- cubic Sc$_{6}$Ca$_{4}$O$_{13}$ [I$\bar{4}$3m, #217]: rigid-ion Morse (force field) (remark: without LO-TO splitting) highest zone-center phonon 776 cm⁻¹
- orthorhombic WNbO$_{4}$ [Cmmm, #65]: r²SCAN formation energy -2.4 eV per atom
- tetragonal ZnSr$_{2}$Te$_{2}$F$_{2}$ [P$\bar{4}$m2, #115], +3.6% biaxial strain in the (100) plane: SevenNet-0+D3(BJ) (machine-learned potential) volume 25 Å³ per atom
- trigonal SnK$_{2}$Cl$_{6}$ [P$\bar{3}$m1, #164]: PET-MAD-S 1.6 (machine-learned potential) formation energy -1.7 eV per atom; vs lab value: SnK2Cl6 (Fm-3m): formation enthalpy -1477 kJ/mol (298 K)
- orthorhombic PdNb$_{2}$Si$_{2}$ [Immm, #71], +1.5% uniaxial strain along [100]: HSE06 calculated band gap 0.0 eV
- rhombohedral V$_{3}$ScO$_{6}$ [R3, #146]: OFR2 calculated band gap 0.0 eV
- tetragonal RuNb$_{2}$ [I4/mmm, #139]: revTPSS formation energy -0.2 eV per atom
- tetragonal GaZn$_{2}$Mo [P4/mmm, #123]: HSE12s+SOC (remark: without LO-TO splitting) highest zone-center phonon 243 cm⁻¹
- tetragonal ordered Pt$_{2}$Ge$_{0.5}$Si$_{0.5}$ [P4/mmm, #123]: r²SCAN lattice constant a 3.950 Å, lattice constant c 6.174 Å, density 15.19 g/cm³, mean distance to the nearest neighbour 2.479 Å
- monoclinic Al$_{4}$GeO$_{8}$ [C2/m, #12]: SevenNet-l3i5 (machine-learned potential) volume 10 Å³ per atom
- Fe6Co3Ni [Amm2]: PBEsol magnetic moment 2.1 μB per atom
- tetragonal Ni$_{2}$TiZrGe$_{4}$ [P4mm, #99], at 20 GPa: PBEsol density of states within about 0.2 eV of the Fermi level 0.625 states/eV per atom
- ZrPt2S5Se [P3m1]: HSE06+D3(BJ) calculated band gap 0.3 eV
- monoclinic Nb$_{2}$Pb$_{2}$O$_{7}$ [C2/m, #12]: DD-r2SCANH+SOC calculated smallest direct gap 4.619 eV
- hexagonal SnSc$_{4}$C$_{2}$Sb [P$\bar{6}$m2, #187]: r²SCAN lattice constant a 3.397 Å, lattice constant c 14.51 Å, density 5.090 g/cm³, mean distance to the nearest neighbour 2.503 Å
- SrAu2In5 [C2/m]: mBEEF density of states within about 0.2 eV of the Fermi level 0.324 states/eV per atom
- monoclinic Sn$_{2}$GeSi$_{6}$C [Cm, #8]: r²SCAN mean distance from Ge to its nearest neighbour 2.194 Å, mean distance from Sn to its nearest neighbour 2.210 Å
- tetragonal Zr$_{2}$N$_{2}$O [I4/mmm, #139]: PBEsol static dielectric constant 15
- trigonal Mo$_{6}$N [P$\bar{3}$1m, #162]: HSE12s calculated band gap 0.0 eV
- trigonal ZnMg$_{2}$O$_{3}$ [P3m1, #156], at 12 GPa: PBEsol lowest optical phonon at the zone centre (negative if imaginary) 106.1 cm⁻¹, mean lattice thermal conductivity at 300 K 32.34 W/(m K), lattice thermal conductivity across the c axis at 300 K 29.36 W/(m K), lattice thermal conductivity along the c axis at 300 K 38.31 W/(m K), mean lattice thermal conductivity at 300 K with a single isotope of each element 33.81 W/(m K)
- ZrTe [P4/nmm], +1.2% biaxial strain in the (001) plane: rVV10 energy relative to the unstrained cell 4.308 meV/atom, mean in-plane stress, positive in tension 2.132 GPa
- hexagonal GaZnY [P6$_{3}$mc, #186]: PET-OMAD-S (machine-learned potential) elastic constant C44 64.65 GPa, Poisson's ratio (Hill average) 0.208, longitudinal speed of sound in a polycrystal 4.829 km/s, transverse speed of sound in a polycrystal 2.933 km/s, elastic Debye temperature 359.5 K
- orthorhombic Al$_{3}$P$_{2}$As [Imm2, #44]: GFN1-xTB (tight binding) volume 21 Å³ per atom
- L12-ordered NiPt$_{3}$, +2.25% shear strain between [110] and [001]: PBEsol magnetic moment 0.3 μB per atom
- orthorhombic GaIn$_{4}$P$_{4}$Sb [Imm2, #44], at 3 GPa: HSE06 volume 25 Å³ per atom
- orthorhombic Al$_{5}$Mo$_{3}$ [Cmmm, #65], on the lattice of Ta3Al5: WC calculated band gap 0.0 eV
- CsRbSr2As2 [P4mm]: HSE06 calculated smallest direct gap 1.680 eV
- cubic Nb$_{2}$WZr [Fm$\bar{3}$m, #225]: LDA volume 17 Å³ per atom
- tetragonal Ti$_{2}$ScSi$_{2}$ [P4/mbm, #127]: r²SCAN density of states within about 0.2 eV of the Fermi level 1.015 states/eV per atom
- rhombohedral La$_{2}$MgSiO$_{6}$ [R$\bar{3}$, #148]: PET-OMat-S (machine-learned potential) shear modulus (Hill average) 97.99 GPa, Young's modulus (Hill average) 244.1 GPa, elastic constant C11 284.4 GPa, elastic constant C12 93.24 GPa, elastic constant C13 91.31 GPa, elastic constant C33 318.7 GPa
- pyrochlore Lu2Ti2O7 [Fd-3m], at 6 GPa: r²SCAN volume 11 Å³ per atom
- cubic PtGe$_{2}$ [Fm$\bar{3}$m, #225], on the lattice of PtSn2: BEEF-vdW lowest optical phonon at the zone centre (negative if imaginary) 40.71 cm⁻¹